Simulation summary

formula & case & functional & remark & electric displacement field in the film's middle [μC/cm²] \\
\hline
T-phase (P4mm) PbZr$_{0.5}$Ti$_{0.5}$O$_{3}$ (001) layer between two grounded Pd (001) contacts & 16 cation planes thick, ending in (Zr,Ti)O2 below and PbO above, ordered alloy, fcc Pd strained to fit the film, single domain, polarized toward the top interface & r2SCAN+rVV10 & not checked against measurements; sensitive to the k-mesh; sensitive to spin & 86.9 \\